{"compound": "hydrolytic Si–Ge cleavage facilitated by aqueous ethylenediamine in a Si(GeH3)(OH)2-GeH3 cluster representing SiGe", "system": "3 additional explicit H₂O, etchant at 1 mol L⁻¹, associative reaction path", "method": "PBE0-D3(BJ)/SMD//B3LYP-D4", "remark": "this method missed its lab check; ωB97M-V's barriers for Ge and SiGe are far above those from measured etch rates", "Gibbs energy barrier at 25 °C (largest rise from the reactants or any minimum reached first) [kJ/mol]": 43.7, "log10 of the Eyring rate per bond in s⁻¹ (25 °C, 1 mol/L of etchant)": 5.1}
{"compound": "NH3-induced Ti–N bond rupture in the oxidized titanium nitride surface model Ti(OH)3-NHTi(OH)3 under aqueous conditions", "system": "extra explicit waters: 3, etchant: 1 M, path: new group binds to the metal first", "method": "LC-ωPBE-D3(BJ)/SMD//B3LYP-D4", "remark": "this method missed its lab check; the metal has fewer neighbors than in many solids, so may react far more easily than its film; the metal may hold too few waters; ωB97M-V's barriers on metals are below measured ones; forms with a further bridge, which can be much lower, were left out", "Gibbs energy barrier at 25 °C (largest rise from the reactants or any minimum reached first) [kJ/mol]": 48.6, "log10 of the Eyring rate per bond in s⁻¹ (25 °C, 1 mol/L of etchant)": 4.3}
{"compound": "aqueous Si-O scission with HCl as the etching species (Si(OH)F2-OSiH3 cluster for SiO2)", "system": "3 extra explicit H2O, [preassociated etchant] = 1 M, associative mechanism", "method": "ωB97M-V/C-PCM//B3LYP-D4", "remark": "this method missed its lab check", "Gibbs energy barrier at 25 °C (largest rise from the reactants or any minimum reached first) [kJ/mol]": 83.5, "log10 of the Eyring rate per bond in s⁻¹ (25 °C, 1 mol/L of preassociated etchant)": -1.8}
{"compound": "Si–O bond cleavage in Si(OH)2F-OSi(OH)3 (a cluster model of SiO2) by aqueous NH2OH attacking through its O atom", "system": "3 additional explicit H₂O, etchant at 1 mol L⁻¹, associative reaction path", "method": "r2SCAN-D4/SMD//B3LYP-D4", "remark": "this method missed its lab check", "Gibbs energy barrier at 25 °C (largest rise from the reactants or any minimum reached first) [kJ/mol]": 74.5, "log10 of the Eyring rate per bond in s⁻¹ (25 °C, 1 mol/L of etchant)": -0.3}
{"compound": "cleavage of the Y–O bond by aqueous HF2⁻ in the YF2(H2O)-OY(OH)2(H2O) cluster model of Y2O3", "system": "3 addl. explicit H2O, 1 M etchant, alt. path (not lowest found), ligand association at the metal first", "method": "ωB97M-V/SMD//B3LYP-D4", "remark": "this method missed its lab check; the metal has fewer neighbors than in many solids, so may react far more easily than its film; the metal may hold too few waters; ωB97M-V's barriers on metals are below measured ones; forms with a further bridge, which can be much lower, were left out", "Gibbs energy barrier at 25 °C (largest rise from the reactants or any minimum reached first) [kJ/mol]": 44.4}
{"compound": "reaction of the F⁻ anion with SiHF2–GeH3 (model compound for SiGe) that cleaves the Si–Ge linkage in water", "system": "extra explicit waters: 3, etchant: 1 M, mechanism: associative, path: alternative to the lowest found", "method": "ωB97M-V/C-PCM//B3LYP-D4", "remark": "this method missed its lab check; rough, as a constrained structure stands in for a saddle; ωB97M-V's barriers for Ge and SiGe are far above those from measured etch rates", "Gibbs energy barrier at 25 °C (largest rise from the reactants or any minimum reached first) [kJ/mol]": 43.0}
{"compound": "cleavage of the Ga–P bond by aqueous OH⁻ in the Ga(OH)2(H2O)-PH2 cluster model of GaP", "system": "4 additional explicit water molecules, 1 M etchant, hydrolysis", "method": "LC-ωPBE-D3(BJ)/SMD//B3LYP-D4", "remark": "this method missed its lab check; the vibrations don't confirm a saddle; the metal has fewer neighbors than in many solids, so may react far more easily than its film; the metal may hold too few waters; ωB97M-V's barriers on metals are below measured ones", "Gibbs energy barrier at 25 °C (largest rise from the reactants or any minimum reached first) [kJ/mol]": 92.4, "log10 of the Eyring rate per bond in s⁻¹ (25 °C, 1 mol/L of etchant)": -3.4}
{"compound": "aqueous cleavage of the Zn-O bond of Zn(OH)(H2O)2-OIn(OH)2(H2O) (a cluster model of an oxide of In, Ga, Zn or Sn, such as IGZO or ITO) by oxalic acid", "system": "extra explicit waters: 3, etchant: 1 M, path: new group binds to the metal first", "method": "PBE0-D3(BJ)/SMD//B3LYP-D4", "remark": "this method missed its lab check; rough, as its top isn't a saddle; the metal has fewer neighbors than in many solids, so may react far more easily than its film; the metal may hold too few waters; ωB97M-V's barriers on metals are below measured ones; forms with a further bridge, which can be much lower, were left out", "Gibbs energy barrier at 25 °C (largest rise from the reactants or any minimum reached first) [kJ/mol]": 37.1, "log10 of the Eyring rate per bond in s⁻¹ (25 °C, 1 mol/L of etchant)": 6.3}
{"compound": "cleavage of the Ge–O bond by aqueous HF2⁻ in the GeCl3-OGeH3 cluster model of GeO2", "system": "extra explicit waters: 3, etchant: 1 M, mechanism: associative, path: alternative to the lowest found", "method": "ωB97M-V/C-PCM//B3LYP-D4", "remark": "this method missed its lab check; rough, as a constrained structure stands in for a saddle", "Gibbs energy barrier at 25 °C (largest rise from the reactants or any minimum reached first) [kJ/mol]": 50.0}
{"compound": "the aqueous cleavage of the Si-N bond of SiF3-NHSiH3 (a cluster model of silicon nitride) by F⁻", "system": "3 further explicit waters, etchant at 1 mol/L, associative path", "method": "ωB97M-V/SMD//B3LYP-D4", "remark": "this method missed its lab check; ωB97M-V's Si-N barriers are far below those from measured etch rates", "Gibbs energy barrier at 25 °C (largest rise from the reactants or any minimum reached first) [kJ/mol]": 49.8, "log10 of the Eyring rate per bond in s⁻¹ (25 °C, 1 mol/L of etchant)": 4.1}
{"compound": "Ge-Ge cleavage by HF2⁻(aq) in SiGe modeled as the GeH(GeH3)(SiH3)-GeH3 cluster", "system": "3 added explicit waters, c(etchant) = 1 mol/L, direct no-adduct path instead of the lowest path located", "method": "PBE0-D3(BJ)/SMD//B3LYP-D4", "remark": "this method missed its lab check; ωB97M-V's barriers for Ge and SiGe are far above those from measured etch rates", "Gibbs energy barrier at 25 °C (largest rise from the reactants or any minimum reached first) [kJ/mol]": 169.8}
{"compound": "cleavage of the Si–O bond by aqueous OH⁻ in the Si(OH)2F-OSi(OH)3 cluster model of SiO2", "system": "2 additional explicit H₂O, etchant at 1 mol L⁻¹, associative reaction path", "method": "ωB97M-V/SMD//B3LYP-D4", "remark": "this method missed its lab check", "Gibbs energy barrier at 25 °C (largest rise from the reactants or any minimum reached first) [kJ/mol]": 42.1, "log10 of the Eyring rate per bond in s⁻¹ (25 °C, 1 mol/L of etchant)": 5.4}
{"compound": "the aqueous cleavage of the P-O bond of PO(OH)2-OPO(OH)2 (a cluster model of phosphosilicate glass) by F⁻", "system": "3 further explicit waters, etchant at 1 mol/L, an alternative to the lowest path found, dissociative path", "method": "ωB97M-V/C-PCM//B3LYP-D4", "remark": "this method missed its lab check; rough, as a constrained structure stands in for a saddle", "Gibbs energy barrier at 25 °C (largest rise from the reactants or any minimum reached first) [kJ/mol]": 106.7}
{"compound": "the aqueous cleavage of the Si-Cl bond of SiCl(OH)2-Cl by OH⁻", "system": "3 further explicit waters, etchant at 1 mol/L, an alternative to the lowest path found, associative path", "method": "r2SCAN-D4/SMD//B3LYP-D4", "remark": "this method missed its lab check", "Gibbs energy barrier at 25 °C (largest rise from the reactants or any minimum reached first) [kJ/mol]": 54.4}
{"compound": "aqueous cleavage of the Si-N bond of SiF3-N(SiH3)2 (a cluster model of silicon nitride) by water (helped by NH4⁺)", "system": "extra explicit waters: 3, etchant: 1 M, mechanism: associative, path: alternative to the lowest found", "method": "ωB97M-V/C-PCM//B3LYP-D4", "remark": "this method missed its lab check; ωB97M-V's Si-N barriers are far below those from measured etch rates", "Gibbs energy barrier at 25 °C (largest rise from the reactants or any minimum reached first) [kJ/mol]": 54.2}
{"compound": "aqueous Ga-As scission with H2SO4 as the etching species (Ga(OH)2(H2O)-AsH2 cluster for GaAs)", "system": "3 extra explicit H2O, [etchant] = 1 M (pre-associated), not the lowest path found, metal first coordinates the incoming group", "method": "ωB97M-V/C-PCM//B3LYP-D4", "remark": "this method missed its lab check; the vibrations don't confirm a saddle; the metal has fewer neighbors than in many solids, so may react far more easily than its film; the metal may hold too few waters; ωB97M-V's barriers on metals are below measured ones", "Gibbs energy barrier at 25 °C (largest rise from the reactants or any minimum reached first) [kJ/mol]": 81.9}
{"compound": "cleavage of the Si–O bond by aqueous OH⁻ in the SiF3-OSiH3 cluster model of SiO2", "system": "3 additional explicit H₂O, etchant at 1 mol L⁻¹, associative reaction path", "method": "ωB97M-V/C-PCM//B3LYP-D4", "remark": "this method missed its lab check", "Gibbs energy barrier at 25 °C (largest rise from the reactants or any minimum reached first) [kJ/mol]": 65.8, "log10 of the Eyring rate per bond in s⁻¹ (25 °C, 1 mol/L of etchant)": 1.3}
{"compound": "aqueous Al-O scission with HCl as the etching species (Al(OH)2(H2O)-OAl(OH)2(H2O) cluster for Al2O3)", "system": "microsolvated by 3 additional H2O, c(preassociated etchant) = 1 mol/L, entering ligand first adds to the metal center", "method": "PBE0-D3(BJ)/SMD//B3LYP-D4", "remark": "this method missed its lab check; the metal has fewer neighbors than in many solids, so may react far more easily than its film; the metal may hold too few waters; ωB97M-V's barriers on metals are below measured ones; forms with a further bridge, which can be much lower, were left out", "Gibbs energy barrier at 25 °C (largest rise from the reactants or any minimum reached first) [kJ/mol]": 56.8, "log10 of the Eyring rate per bond in s⁻¹ (25 °C, 1 mol/L of preassociated etchant)": 2.8}
{"compound": "HF-assisted H2O2 oxidation of the Si-Si bond of the Si model cluster SiH(SiH3)2-SiH3 in aqueous solution", "system": "nonconcerted oxidation, 3 additional explicit H₂O, 1 M preformed etchant complex", "method": "LC-ωPBE-D3(BJ)/SMD//B3LYP-D4", "remark": "this method missed its lab check", "Gibbs energy barrier at 25 °C (largest rise from the reactants or any minimum reached first) [kJ/mol]": 141.6, "log10 of the Eyring rate per bond in s⁻¹ (25 °C, 1 mol/L of preassociated etchant)": -12.0}
{"compound": "Ge–Ge bond-breaking reaction of NH4⁺/HF2⁻ with Ge(GeH3)(OH)2-GeH3, a cluster model for germanium, in water", "system": "reactants plus 3 explicit H2O, preformed etchant complex conc. 1 M, direct non-adduct route", "method": "PBE0-D3(BJ)/SMD//B3LYP-D4", "remark": "this method missed its lab check; ωB97M-V's barriers for Ge and SiGe are far above those from measured etch rates", "Gibbs energy barrier at 25 °C (largest rise from the reactants or any minimum reached first) [kJ/mol]": 124.8, "log10 of the Eyring rate per bond in s⁻¹ (25 °C, 1 mol/L of preassociated etchant)": -9.1}
{"compound": "aqueous cleavage of the B-O bond of B(OH)2-OSi(OH)3 (a cluster model of borosilicate glass) by water (helped by NH4⁺)", "system": "extra explicit waters: 3, etchant: 1 M, mechanism: associative, path: alternative to the lowest found", "method": "r2SCAN-D4/SMD//B3LYP-D4", "remark": "this method missed its lab check", "Gibbs energy barrier at 25 °C (largest rise from the reactants or any minimum reached first) [kJ/mol]": 56.2}
{"compound": "the aqueous cleavage of the Al-O bond of AlF2(H2O)-OAl(OH)2(H2O) (a cluster model of Al2O3) by acid hydrolysis with H3O⁺", "system": "3 further explicit waters, etchant at 1 mol/L, hydrolysis", "method": "LC-ωPBE-D3(BJ)/SMD//B3LYP-D4", "remark": "this method missed its lab check; the metal has fewer neighbors than in many solids, so may react far more easily than its film; the metal may hold too few waters; ωB97M-V's barriers on metals are below measured ones; forms with a further bridge, which can be much lower, were left out", "Gibbs energy barrier at 25 °C (largest rise from the reactants or any minimum reached first) [kJ/mol]": 54.2, "log10 of the Eyring rate per bond in s⁻¹ (25 °C, 1 mol/L of etchant)": 3.3}
{"compound": "H3O⁺-assisted hydrolysis of Si(CH3)3–OSiH3 (a cluster mimicking low-k organosilica) at the Si–O bond in water", "system": "extra explicit waters: 3, etchant: 1 M, mechanism: associative, path: alternative to the lowest found", "method": "LC-ωPBE-D3(BJ)/SMD//B3LYP-D4", "remark": "this method missed its lab check; probably too high, as the hydronium must stay beside the bond", "Gibbs energy barrier at 25 °C (largest rise from the reactants or any minimum reached first) [kJ/mol]": 105.0}
{"compound": "aqueous cleavage of the Si-Cl bond of Si(OSiH3)(OH)2-Cl (a cluster model of SiO2 with leftover Cl) by water", "system": "microsolvated by 3 additional waters, in pure water, direct adduct-free channel", "method": "PBE0-D3(BJ)/SMD//B3LYP-D4", "remark": "this method missed its lab check", "Gibbs energy barrier at 25 °C (largest rise from the reactants or any minimum reached first) [kJ/mol]": 43.9, "log10 of the Eyring rate per bond in s⁻¹ (25 °C, in pure water)": 5.1}
{"compound": "the aqueous cleavage of the Si-Si bond of SiH(SiH3)2-SiH3 (a cluster model of silicon) by F⁻", "system": "3 further explicit waters, etchant at 1 mol/L, direct path with no adduct", "method": "DLPNO-CCSD(T)/CBS//B3LYP-D4 plus ωB97M-V/SMD solvation", "remark": "this method missed its lab check", "Gibbs energy barrier at 25 °C (largest rise from the reactants or any minimum reached first) [kJ/mol]": 128.5, "log10 of the Eyring rate per bond in s⁻¹ (25 °C, 1 mol/L of etchant)": -9.7}
{"compound": "HF-mediated Si–N bond cleavage in the Si(NH2)2F-NHSiH3 cluster model of SiN_x in water", "system": "no further explicit waters, etchant at 1 mol/L, associative path", "method": "PBE0-D3(BJ)/SMD//B3LYP-D4", "remark": "this method missed its lab check; probably overstates the barrier, as another protonated group would leave first; ωB97M-V's Si-N barriers are far below those from measured etch rates", "Gibbs energy barrier at 25 °C (largest rise from the reactants or any minimum reached first, even off the path) [kJ/mol]": 121.7, "log10 of the Eyring rate per bond in s⁻¹ (25 °C, 1 mol/L of etchant)": -8.5}
{"compound": "aqueous cleavage of the B-N bond of B(OH)2-NHBH2 (a cluster model of boron nitride) by HF with H3O⁺", "system": "with 3 extra waters treated explicitly, 1 mol L⁻¹ preassembled etchant, via an associative path other than the lowest path identified", "method": "ωB97M-V/C-PCM//B3LYP-D4", "remark": "this method missed its lab check", "Gibbs energy barrier at 25 °C (largest rise from the reactants or any minimum reached first) [kJ/mol]": 70.2}
{"compound": "aqueous oxidation of the Si-H bond of Si(OSiH3)2(SiH3)-H (a cluster model of silicon's native oxide) by HO2⁻", "system": "3 additional explicit water molecules, 1 M etchant, stepwise oxidation", "method": "LC-ωPBE-D3(BJ)/SMD//B3LYP-D4", "remark": "this method missed its lab check", "Gibbs energy barrier at 25 °C (largest rise from the reactants or any minimum reached first) [kJ/mol]": 73.0, "log10 of the Eyring rate per bond in s⁻¹ (25 °C, 1 mol/L of etchant)": 0.0}
{"compound": "aqueous cleavage of the Ge-Si bond of Ge(OSiH3)2(SiH3)-SiH3 (a cluster model of SiGe under its native oxide) by HF", "system": "3 added explicit waters, c(etchant) = 1 mol/L, direct no-adduct path instead of the lowest path located", "method": "r2SCAN-D4/SMD//B3LYP-D4", "remark": "this method missed its lab check; ωB97M-V's barriers for Ge and SiGe are far above those from measured etch rates", "Gibbs energy barrier at 25 °C (largest rise from the reactants or any minimum reached first) [kJ/mol]": 148.3}
{"compound": "H3PO4-induced Ti–N bond rupture in the oxidized titanium nitride surface model Ti(OH)3-NH2 under aqueous conditions", "system": "3 addl. explicit H2O, 1 M etchant, alt. path (not lowest found), ligand association at the metal first", "method": "PBE0-D3(BJ)/SMD//B3LYP-D4", "remark": "this method missed its lab check; the metal has fewer neighbors than in many solids, so may react far more easily than its film; the metal may hold too few waters; ωB97M-V's barriers on metals are below measured ones", "Gibbs energy barrier at 25 °C (largest rise from the reactants or any minimum reached first) [kJ/mol]": 45.4}
{"compound": "aqueous H2O2 etch step on an oxidized Nb nitride surface (cluster NbO(OH)2-NHNbO(OH)2, Nb-N bond broken, O-O bond kept)", "system": "extra explicit waters: 3, etchant: 1 M, path: new group binds to the metal first", "method": "PBE0-D3(BJ)/SMD//B3LYP-D4", "remark": "this method missed its lab check; rough, as its top isn't a saddle; the metal has fewer neighbors than in many solids, so may react far more easily than its film; the metal may hold too few waters; ωB97M-V's barriers on metals are below measured ones; forms with a further bridge, which can be much lower, were left out", "Gibbs energy barrier at 25 °C (largest rise from the reactants or any minimum reached first, even off the path) [kJ/mol]": 30.6, "log10 of the Eyring rate per bond in s⁻¹ (25 °C, 1 mol/L of etchant)": 7.4}
{"compound": "aqueous cleavage of the Si-C bond of Si(OH)3-CH2OH (a cluster model of a low-k film, as made or after a plasma) by HF2⁻", "system": "3 additional explicit H₂O, etchant at 1 mol L⁻¹, associative reaction path", "method": "DLPNO-CCSD(T)/CBS//B3LYP-D4 plus ωB97M-V/SMD solvation", "remark": "this method missed its lab check; B3LYP-D4 and ωB97M-V disagree, so the saddle may be misplaced", "Gibbs energy barrier at 25 °C (largest rise from the reactants or any minimum reached first) [kJ/mol]": 135.9, "log10 of the Eyring rate per bond in s⁻¹ (25 °C, 1 mol/L of etchant)": -11.0}